Compound; Space group; Case; Functional; Remark; Result
rutile TiO2, clean (110) surface; -; ordered monolayer of the amine C18H39N (R-NH2 → RNH2*, R = octadecyl), areal density 2.61 nm⁻², 1-molecule supercell; BEEF-vdW on rev-vdW-DF2 geometries; "not checked against measurements; sensitive to the slab's thickness"; average reaction energy per adsorbate (uncoated surface and gas as reference, negative = favourable) -2.16 eV
ZrO2:(Sr,Nb) in the polar Pca2₁ phase, on 6.25% and 12.5% of cation sites respectively; -; σ = 0, Zr26Nb4Sr2O64 SQS (one configuration), monodomain, direction 1 = longest axis, direction 3 = +P defined from the fluorite structure; r2SCAN; not checked against measurements; "elastic constant C44 72 GPa; elastic constant C55 59 GPa; elastic constant C66 93 GPa"
N on Si's site with added H near the interface of pseudomorphic Si0.5Ge0.5 on Si(001); -; z = 3.1 Å into Si, with z = 0 at interface 1; r2SCAN; "one site in one model; not checked against measurements"; ΔE_rxn for passivation at E_F = (E_C + E_V)/2 of Si0.5Ge0.5 (molecular H2 reservoir, negative = exothermic) -0.56 eV
C; Fd-3m; oxygen interstitial at the 90° Shockley partial, Burgers vector 1/6⟨112⟩, line along ⟨110⟩, glide plane (111), core structure: glide set, with the double-period reconstruction, one defect per 10.1 Å of line; HSE06 on r²SCAN geometries; the same calculation in r2SCAN missed its lab check in Si; "dislocation binding energy for a Fermi level 0.01 eV above the valence band maximum, positive if attractive 5.84 eV; dislocation binding energy for a Fermi level 4.81 eV above the valence band maximum, positive if attractive 5.84 eV"
Si; -; Te-C pair (Te_Si–C_i), M_tot = 0 μ_B at q = +2, M_tot = 1 μ_B at q = +1; r2SCAN; "other motions may carry the capture; the carrier changes its orbital on the way; such barriers missed their lab check, and real ones can be far lower"; E_b (Marcus), electron capture, q = +2 0.05 eV
uncovered (111) face of In2O3 in its bixbyite form; -; "surface O atom (bonded to 3 In, and to Mo of the adsorbate; 0.3 Å below the adsorbate-free surface's top heavy atom) beside intact adsorbed MoO2Cl2, areal coverage of 0.56 per square nanometer"; r²SCAN+rVV10; at best metastable, as a reacted form is lower; "shortest O–In bond 2.25 Å; d_max(O–In) 2.27 Å; r(O_surf–Mo_ads) 1.99 Å"
IrCl(CO)(ads) on (Al,Ir)-terminated IrAl(110) with I preadsorbed at 4.9 nm⁻²; -; A = 1.02 nm²; rev-vdW-DF2; -; "net atoms-in-molecules (AIM) charge of the adsorbate -1.26 e; work function change upon adsorption, ΔΦ 0.70 eV; highest unscaled harmonic adsorbate frequency ω_max 1792 1/cm"
elementary step CCCC(CF2)O* → CCCC(CF)O* + F* on the Al/Cu-terminated θ-CuAl2(101) surface; -; -; harmonic transition-state theory on RPBE//rev-vdW-DF2; the surface itself rearranges; "log10 of the forward rate constant in s⁻¹ at 200 °C 5.7; log10 of the forward rate constant in s⁻¹ at 300 °C 6.8; log10 of the forward rate constant in s⁻¹ at 400 °C 7.6; log10 k_b (s⁻¹ per site, unit coverages) at 300 °C -2.1"